Computed values

formula, symmetry, method, formation energy [eV atom⁻¹], measured
Ba2CeSnO6 (barium cerium tin oxide), I4/m, r²SCAN, -2.97, -
SbCl3F2, P63/mmc, r2SCAN+D4, -1.47, -
antiperovskite SnCa3N, -, r2SCAN+rVV10, -0.99, -
CaLaAgS3, C2/m, r2SCAN+rVV10, -1.85, -
scheelite-type AgIO4, -, r²SCAN, -0.12, -
orthorhombic CoTe2, -, r2SCAN+rVV10, -0.19, "formation enthalpy = -19.5 kcal/mol (measured at 603-723 K, corrected to 298 K with estimated heat capacity change, emf cell)"
CsC8P, P-1, r2SCAN+rVV10, -0.04, -
TlBiO2 (thallium bismuth oxide), C2/c, r²SCAN, -1.05, -